(110)-oriented SrTiO₃/BaTiO₃ perovskite superlattice, repeating sequence of 3 then 1 cation planes, unstressed cell; DFT-LDA (remark: not checked against measurements); energy relative to 0.75 perovskite SrTiO3 + 0.25 perovskite BaTiO3: 20.0 meV per formula unit
perovskite SrTiO3 with 2 Ba for Sr in 8 formula units, one quasi-random cell, stress-free; HSE06 on r²SCAN+rVV10 geometries (remark: not checked against measurements); energy relative to 0.75 perovskite SrTiO3 + 0.25 perovskite BaTiO3: 13.2 meV per formula unit